Calculated properties

With r²SCAN, we obtain for YSc2N3 [P-3m1] a computed bandgap of 0.31 eV.